| crystal | space group | case | functional | remark | result |
|---|---|---|---|---|---|
| 4H-SiC | P63mc | Co on Si's site, 4H polytype, charge -1, spin 2, on the hexagonal site of Si, about Cs symmetry, nucleus: C with 4 Si at 1.88 to 1.89 Å, 4.75 Å from the atom with the most spin, mean of 3 alike | r²SCAN on HSE06 geometries | the ground state is unsure | spin-up minus spin-down electron count in the atom's Voronoi cell 0.021 electrons |
| diamond cubic Si | - | H at an interstitial site complexed with a substitutional Zn dopant (Hᵢ–Zn_Si), charge 0, spin 1/2, about C1 symmetry, nucleus: Si with 4 Si at 2.36 to 2.37 Å, 7.77 Å from the atom with the most spin | hybrid DFT (HSE06) | probably depends on the cell's size | spin-up minus spin-down electron count in the atom's Voronoi cell 0.026 electrons; Ns↑ − Ns↓ in the atom's PAW sphere 0.001 electrons; atomic p spin population ρp (PAW sphere) 0.011 electrons; d contribution to the site's PAW-sphere spin magnetisation 0.001 electrons |
| m-HfO₂ | - | Cu dopant on a Hf site (Cu_Hf), charge -2, spin 1/2, about C1 symmetry, nucleus: Hf with 7 O at 2.01 to 2.27 Å, 3.6 Å from the atom with the most spin | r²SCAN on HSE06 geometries | - | spin-up minus spin-down electron count in the atom's Voronoi cell 0.003 electrons |
| beta-Si₃N₄ | - | P dopant on a Si site (P_Si), charge -2, spin 1/2, about C1 symmetry, nucleus: Si with 4 N at 1.73 to 1.74 Å, 5.55 Å from the atom with the most spin | r²SCAN on HSE06 geometries | this charge is never the stable one | spin-up minus spin-down electron count in the atom's Voronoi cell 0.001 electrons |
| sinoite (Si₂N₂O) | - | Cu dopant on a Si site (Cu_Si), charge -2, spin 1/2, about C1 symmetry, nucleus: Si with 1 O at 1.63 Å and 3 N at 1.65 to 1.74 Å, 2.98 Å from the atom with the most spin | r²SCAN on HSE06 geometries | - | spin-up minus spin-down electron count in the atom's Voronoi cell 0.003 electrons |